1. VSe5, Ti substituting for V in a sheet, 1 in 6: HISS net spin magnetic moment per cell 4.935 μB, max. atomic spin moment m_s 1.599 μB
2. delafossite GaCuO₂, sodium-for-gallium substitution (NaGa), Na doping level: 14.3%: PBEsol net spin magnetic moment per cell 2 μB, max. atomic spin moment m_s 0.221 μB
3. zincblende HgSe [F-43m], cobalt-for-mercury substitution (CoHg), Co doping level: 12.5%: r²SCAN net spin magnetic moment per cell 2.969 μB, max. atomic spin moment m_s 2.457 μB
4. LN-type SnZnO₃, manganese-for-tin substitution (MnSn), 1 out of 8: PBEsol net spin magnetic moment per cell 3 μB, max. atomic spin moment m_s 2.555 μB
5. wurtzite-derived Mg₂PN₃, yttrium-for-magnesium substitution (YMg), 1 out of 16: N12 net spin magnetic moment per cell 1 μB
6. CrRbSe₂ [R-3m], neutral lithium at an interstitial site (Liᵢ), calculated in a cell of 28 atoms: r²SCAN net spin magnetic moment per cell 22 μB, max. atomic spin moment m_s 3.293 μB
7. InLi₂RbCl₆ [R-3], neutral chlorine vacancy (VCl), calculated in a cell of 30 atoms: r2SCAN+D3(BJ)-ATM net spin magnetic moment per cell 1 μB, max. atomic spin moment m_s 0.297 μB
8. GaAl3As4 [P3m1], neutral Al-on-As antisite (site 4 of 4), 32-atom cell: r²SCAN (remark: doubtful) net spin magnetic moment per cell 0.221 μB, max. atomic spin moment m_s 0.019 μB
9. ordered Si₀.₅Ge₀.₅ [P1], neutral germanium vacancy (VGe) (site 3 of 7), calculated in a cell of 28 atoms: Hartree-Fock (remark: doubtful: the run may have ended in a false, metastable or unconverged electronic or spin state) net spin magnetic moment per cell 0.500 μB, max. atomic spin moment m_s 0.232 μB
10. TiMgF₆ [Fm-3m], bismuth-for-magnesium substitution (BiMg), 1 out of 4: WC net spin magnetic moment per cell 1 μB, max. atomic spin moment m_s 0.297 μB
11. Al₂TiCl₈ [C2/c], neutral aluminum on the titanium site (AlTi), calculated in a cell of 44 atoms: HLE16 net spin magnetic moment per cell 7 μB, max. atomic spin moment m_s 1.839 μB
12. InMoO₄ [P2₁/c], nitrogen-for-oxygen substitution (NO) (site 1 of 4), 1 out of 32: r²SCAN net spin magnetic moment per cell 7 μB, max. atomic spin moment m_s 0.637 μB
13. Rb2CrH5 [P4/mmm], neutral H vacancy (2-fold site), 32-atom cell: r2SCAN+rVV10 (remark: not the ground state) net spin magnetic moment per cell 13 μB, max. atomic spin moment m_s 2.571 μB
14. ordered HfS₁.₂₅Se₀.₇₅ [P3m1], niobium-for-hafnium substitution (NbHf) (site 2 of 4), 1 out of 12: OFR2 (remark: doubtful: the moment doesn't fit the electron count, so bands are partly filled on this k-mesh) net spin magnetic moment per cell 0.630 μB, max. atomic spin moment m_s 0.392 μB
15. Mg3MnO4 [Cmmm], neutral Mn vacancy, 32-atom cell: TASK net spin magnetic moment per cell 5 μB, max. atomic spin moment m_s 4.540 μB
16. BaBOF₃ [P2₁/c], germanium-for-boron substitution (GeB), 1 out of 8: r²SCAN (remark: doubtful: the cell isn't fully relaxed) net spin magnetic moment per cell 1 μB, max. atomic spin moment m_s 0.168 μB
17. TiHf₂Pb₃O₉ [P3m1], neutral titanium on the lead site (TiPb) (site 1 of 3), calculated in a cell of 30 atoms: TASK net spin magnetic moment per cell 2 μB, max. atomic spin moment m_s 1.536 μB
18. Ba2BiTaO6 [C2/m], Nb substituting for Bi, 1 in 4: HLE17 net spin magnetic moment per cell 1.999 μB, max. atomic spin moment m_s 1.397 μB
19. ordered Hf₀.₈Zr₀.₂Se₂ [C2/m], neutral hafnium vacancy (VHf) (site 2 of 2), calculated in a cell of 45 atoms: r2SCAN+D3(BJ) (remark: doubtful: the moment doesn't fit the electron count, so bands are partly filled on this k-mesh) net spin magnetic moment per cell 1.025 μB, max. atomic spin moment m_s 0.174 μB
20. PbCl2-type EuCl₂, neutral europium vacancy (VEu), calculated in a cell of 24 atoms: DD-r2SCANH net spin magnetic moment per cell 47 μB, max. atomic spin moment m_s 6.744 μB
21. Y₂CI₂ [P-3m1], neutral yttrium vacancy (VY), calculated in a cell of 45 atoms: MGGAC net spin magnetic moment per cell 2.985 μB
22. Bi₄Ge₃O₁₂ [I-43d], tantalum-for-bismuth substitution (TaBi), 1 out of 8: LDA (remark: doubtful: the moment doesn't fit the electron count, so bands are partly filled on this k-mesh) net spin magnetic moment per cell 0.665 μB, max. atomic spin moment m_s 0.113 μB
23. TaCr₃Ag₂S₈ [R-3m], neutral silver on the sulfur site (AgS) (next to 1 Ag and 3 Cr), calculated in a cell of 28 atoms: HISS net spin magnetic moment per cell 17 μB, max. atomic spin moment m_s 2.975 μB
24. In₃Sc₂YN₆ [Cm], neutral scandium vacancy (VSc) (site 1 of 2), calculated in a cell of 24 atoms: PBEsol (remark: doubtful: the moment doesn't fit the electron count, so bands are partly filled on this k-mesh) net spin magnetic moment per cell 1.712 μB, max. atomic spin moment m_s 0.174 μB